First-principles data

Formula & Symmetry & Case & Method & Remark & Result \\
\hline
monoclinic ZrO2 & P21/c & Hf on Zr's site next to Y on Zr's site, charge +1, spin 1, about C1 symmetry, nucleus: O with 2 Zr at 2.18 to 2.20 Å and 1 Y at 2.37 Å, with the most spin & DD-PBE0 on HSE06 geometries & - & a_iso(¹⁷O) -19.8 MHz; uniaxial hyperfine constant b of the oxygen-17 nucleus (A∥ = a + 2b) -59.3 MHz; e²qQ/h for ¹⁷O -14.2 MHz; N↑ − N↓ in the atom's Voronoi cell 0.799 electrons \\
initially bare Si(111), with adatoms and rest atoms (2×2), after adsorbing 5.9 HBr per nm² & - & reaction HBr(g) → HBr(surface, split or whole), 1.53 nm² cell & r2SCAN+rVV10 & this method missed its lab check on metals; a rebuilt layer, which a real surface needn't reach & average reaction energy from zero to this coverage -2.32 eV; average reaction energy from 3.9 per nm² to this coverage -1.33 eV \\
(111) SrF₂ & - & reaction Sr(CO)2* + 2 F* → Sr vacancy + SrF2(CO)2(g) at a top Sr atom (originally bonded to 7 F), 1.29 nm² surface cell & RPBE//r2SCAN+rVV10 & not checked against measurements; a state may be metastable & energy to desorb the etch product 3.06 eV \\
silicon carbodiimide nitride & #41 & Si-site W (WSi) & G₀W₀@r2SCAN + r2SCAN relaxation energies & spin-orbit coupling matters here, and is left out; less sure for a partly filled d or f shell; a charge may not be stable; an unsure finite-size correction; the carriers may be the host's own; the host's gap may be too narrow; not converged with the cell's size; not checked against measurements & E(−2/−3) - E_VBM 6.23 eV; E(−3/−4) - E_VBM 6.46 eV \\
heavily doped CdTe (F-43m) with 1.56% substitution of Te by I ([I] = 2.3×10²⁰ cm⁻³) & - & ordered neutral dopants, r2SCAN+rVV10 lattice parameters of the pristine host, spin-orbit coupling neglected & LAK on r2SCAN geometries & the same calculation in HSE06 missed its lab check & height of the Fermi level above the valence band top 2.139 eV; blue shift of the absorption edge 0.802 eV; electron conductivity effective mass 0.278 m_0; ħω_p 1.06 eV \\
alpha-Al2O3 & R-3c & Ge on Al's site next to Hf on Al's site, in its lowest form at each charge & DD-r2SCAN & not checked against measurements & lowest principal elastic dipole moment at charge 0 (positive sign: defect expands the lattice) 28.8 eV; intermediate eigenvalue of the elastic dipole tensor in charge state 0 (positive for lattice expansion) 36.1 eV; elastic dipole tensor, max. principal value (q = 0, > 0 for expansion) 36.1 eV \\
P at an W site in a-W₃₆Si₁₄N₅₀ & - & avg. over sites & RPBE on r2SCAN geometries & not checked against measurements; a learned potential made the glass; some hops don't start from their lowest state; the glass settled further at some sites; sites were chosen for an easy hop of the host's atom & E_m (hop into adjacent W vacancy) 0.95 eV \\
Pt & Fm-3m & in shear on (110) along [1-10], other stresses relaxed & DFT (r2SCAN) & a lower, probably false magnetic state was set aside & d(Pt–Pt) (most elongated Pt–Pt bond, shear strain γ = 0%) 2.786 Å; d(Pt–Pt) (most elongated Pt–Pt bond, shear strain γ = 1.4%) 2.796 Å; d(Pt–Pt) (most elongated Pt–Pt bond, shear strain γ = 3.5%) 2.813 Å \\
amorphous InGaZnO₄ quenched at 3 K/ps & - & In atom (bonded to 6 O; to 5 O without the defect; 2.50 Å from the defect) at interstitial H (charge -1; as a hydroxyl; nearest metals Zn at 2.5 Å, In at 2.5 Å, Zn at 2.5 Å, In at 2.6 Å and Zn at 2.6 Å) & DFT (r2SCAN) & such values missed their lab check, which had only other elements; a learned potential made the glass; it may ionize in a larger cell; metals trap two of the electrons, and in HSE06 such forms are almost never as stable as charge +1; includes a lasting rearrangement of the glass & ¹¹⁵In nuclear quadrupole coupling constant (C_Q) -188 MHz; electric-field-gradient (EFG) asymmetry η 0.83 \\
c-boron nitride & - & O–Mg defect pair (ON–MgB), charge 0, atom: N with 3 B at 1.50 to 1.51 Å and 1 Mg at 1.82 Å, 1.8 Å from the defect & r2SCAN ΔSCF & such values missed their lab check & N 1s core-level shift relative to the perfect crystal -1.39 eV; initial-state contribution to the N 1s core-level shift relative to the perfect crystal -1.64 eV; final-state term of the N 1s CLS (referenced to the defect-free bulk) 0.25 eV \\
layered hexagonal ZnO doped with 25 cat% Be, held flat & - & +2% biaxial strain relative to the wurtzite phase's (0001) plane, one Zn₃₆Be₁₂O₄₈ SQS cell & DFT (PBEsol) & not checked against measurements & unit-cell edge length a 3.154 Å; lattice constant c 4.831 Å \\
isolated slab with 6 metal-atom layers built from bulk P21/c Hf₀.₅Zr₀.₅O₂ in the (-111) orientation & - & Hf and Zr in alternate planes, bare, 1 Mg on Hf sites and 1 O vacancy per 44 Å² cell, dopants in the outermost cation layer & r2SCAN on r2SCAN+rVV10 geometries & not checked against measurements & Mg doping energy relative to NaCl-structure MgO as reactant and monoclinic HfO₂ as product 0.309 eV per Mg; vacuum-level step change ΔΔE_vac (doped minus undoped, dopant side minus opposite side) -0.25 eV \\